## layered hexagonal (held flat) AlN with Sc on 8.33% of the cation sites, clamped to the wurtzite phase's (0001) plane at +1% biaxial strain, one quasi-random Al44Sc4N48 cell
HSE06 on r²SCAN+rVV10 geometries results
remark: not checked against measurements
highest filled level relative to the wurtzite film's (aligned at the anions): 1.38 eV
lowest empty level relative to the wurtzite film's (aligned at the anions): -0.02 eV

## gadolinium-doped AlN, hexagonal BN-like polymorph with planarity enforced, 16.7% cation-site doping, lattice-matched in plane to wurtzite (0001), biaxially strained by +1%, one SQS supercell (Al40Gd8N48)
HSE06 on r²SCAN+rVV10 geometries results
remark: not checked against measurements; 4f levels left out
highest filled level relative to the wurtzite film's (aligned at the anions): 1.09 eV
lowest empty level relative to the wurtzite film's (aligned at the anions): -0.28 eV